Simulation summary

According to r²SCAN+rVV10, CsC3N3Se3 in C2/c has a volume per atom of 23 Å³/atom.
At the r²SCAN level, LaNdS₂F₂ in P4mm shows a volume per atom of 19 Å³/atom.
At the r²SCAN+rVV10 level, NpBr₆Cl in C2/m shows a volume per atom of 38 Å³/atom.
At the r²SCAN+rVV10 level, CaLa₂AlN in P4/mmm shows a volume per atom of 25 Å³/atom.